Simulation summary

PbF3 [Fm-3m] was studied in HSE06 (remark: doubtful: it includes the strain energy of another functional's geometry), where its formation energy from the elements equals -2.18 eV/atom.

Y₂Rh₂In [Immm, #71] was studied in PET-OMat-S (machine-learned potential), where its formation energy from the elements equals -0.78 eV/atom.

Hf₂Mo₃VC₆ [P3m1, #156] was studied in SG4, where its formation energy from the elements equals -0.40 eV/atom.

Hf₂SnS₆ [P3̄m1, #164] was studied in LDA (remark: doubtful: it includes the strain energy of another functional's geometry), where its formation energy from the elements equals -1.30 eV/atom.

Within PBEsol, GaB₃N₃As [P3m1, #156] is found to have a formation energy from the elements of -0.22 eV/atom.

Within LDA, Ca₂Mg₂AsTe₂Cl [Imm2, #44] is found to have a formation energy from the elements of -1.32 eV/atom.

Ag5Pd [R32] was studied in PBEsol, where its formation energy from the elements equals -0.02 eV/atom.

Within MACE-MPA-0 (machine-learned potential), Mn₄C₅ [I4/m, #87] is found to have a formation energy from the elements of 0.48 eV/atom.